Q: What does HSE06 ΔSCF on r²SCAN+rVV10 geometries give for a C atom (in C8H21HfO4; bonded to 3 H and C; C-C 1.52 Å; one of 2 alike) of reacted Hf(OEt)4 (turned into C8H21HfO4 (with H from the slab, on O)) on α-cristobalite SiO2(101) surface with 4.9 single silanol groups per nm² (adsorbed at an areal density of 0.61/nm²) (remark: not checked against measurements; other products may be lower)?
A: The core-level C 1s binding-energy shift (relative to C bonded to 3 H and C in gaseous Hf(OEt)4) is -0.63 eV.